formula	symmetry	case	functional	mean density of states in a window of roughly ±0.2 eV centred on EF [states/eV per atom]
BaPd₂Au intermetallic	R3̄m, no. 166	(112̄0)-oriented surface, slab thickness = 11.6 Å	r2SCAN	0.341